Simulation summary

1. V₂Ru₃In (space group P4/mmm), neutral Ru vacancy defect (4-fold site), 24-atom supercell: DFT (PBEsol) mean outward shift of the defect site's first shell of neighbours -0.077 Å, largest shift of a host atom 0.144 Å
2. Y₄Au₃Zn (space group P4/mmm), substitutional Ni impurity at the Zn site, substitution level 1/4: r2SCAN meta-GGA substitution energy 0.34 eV
3. chalcopyrite zinc tin arsenide (space group I4̄2d), substitutional W impurity at the Zn site, W doping level: 25%: HSEsol calculated gap between filled and empty levels 0.174 eV
4. TaIr (space group P4/mmm), neutral antisite Ta on the Ir sublattice, tantalum-rich, 32 atoms/cell: r2SCAN meta-GGA formation energy 0.45 eV
5. Ag₈Sn (space group I4/mmm): r2SCAN meta-GGA calculated band gap 0.00 eV
6. Ca₇CuPt₂O₁₂ (space group C2), substitutional Bi impurity at the Pt site, substitution level 1/4: r²SCAN+D3(BJ)-ATM net spin moment of the cell 1 μB, largest spin moment on one atom 0.622 μB
7. Rb₂OsF₆ (space group Fm3̄m), neutral F vacancy defect, relative to the pure elements, supercell of 36 atoms: SevenNet-l3i5 (machine-learned potential) formation energy 4.61 eV
8. NbRh (space group P2/m): DFT-LDA calculated band gap 0.00 eV; vs measured: NbRh (L1_0, P4/mmm): band gap = 0 eV (a metal, no gap)
9. YAuSi (space group P6₃/mmc), substitutional Ga impurity at the Si site, substitution level 1/8: r2SCAN meta-GGA lattice constant a 4.280 Å, lattice constant c 7.842 Å, mean distance from the doped site to its 3 nearest neighbours 2.512 Å, change in volume per atom 0.100 %
10. InGa₃P₂As₂ (space group Pmm2), neutral H in an interstitial position, 32-atom supercell: r2SCAN meta-GGA largest shift of a host atom 0.429 Å
11. Bi₄V₂O₁₁ (space group P1̄), substitutional Mo impurity at the vanadium site, substitution level 1/4: r2SCAN meta-GGA substitution energy 2.38 eV
12. SrLa₂RuO₆ (space group R3̄), neutral La vacancy defect, relative to the pure elements, supercell of 30 atoms: N12 (remark: doubtful: it includes the strain energy of another functional's geometry) formation energy 8.22 eV
13. Fr₂MoOCl₅ (space group I4mm), neutral native Mo interstitial, 36-atom supercell: DD-r²SCANH (remark: doubtful) calculated widest gap near the Fermi level 1.679 eV, calculated gap between filled and empty levels 1.679 eV
14. (100)-oriented CsKPdH₄ surface (space group I4̄m2), t_film = 9.1 Å: HSE06 hybrid DFT calculated smallest direct gap 3.847 eV
15. ZrTa5C6 (space group Cmmm), (010) surface, 20.1 Å film: r2SCAN meta-GGA density of states within about 0.2 eV of the Fermi level 0.306 states/eV per atom
16. RhNbO₄, thin (001)-oriented layer, ≈13-Å-thick layer, indices in the ordered crystal's lattice basis: HSE06 hybrid DFT ionization energy 6.92 eV
17. NaAg₃HfS₄ (space group P4̄3m), neutral antisite Ag on the S sublattice, 36-atom supercell: r2SCAN meta-GGA mean outward shift of the defect site's first shell of neighbours 0.287 Å, largest shift of a host atom 1.405 Å
18. (112̄0)-oriented InAl₃Sb₄ surface (space group R3m), t_film = 6.6 Å: DFT (PBEsol) (remark: doubtful) work function 4.87 eV
19. ScPdGe (space group P31m), substitutional Pb impurity at the Ge site (next to 6 Pd and 3 Sc), substitution level 1/9: DFT (PBEsol) density of states within about 0.4 eV of the Fermi level 0.543 states/eV per atom
20. NiGaSn (space group F4̄3m), substitutional In impurity at the Ga site, substitution level 1/8: DFT (PBEsol) density of states within about 0.4 eV of the Fermi level 0.362 states/eV per atom
21. TiVAl₂ (space group I4/mmm), neutral Al vacancy defect, relative to the pure elements, supercell of 36 atoms: DFT (PBEsol) (remark: doubtful) formation energy 2.89 eV
22. tin diselenide, substitutional Cl impurity at the Se site in a sheet, substitution level 1/24: r2SCAN meta-GGA work function 5.13 eV
23. InSbS₄ (space group P2/m), 2D sheet, 3-layer slab: HSE06 hybrid DFT calculated smallest direct gap 1.525 eV
24. AcAt₃ (space group P6₃/m): r2SCAN meta-GGA volume 46.9 Å³ per atom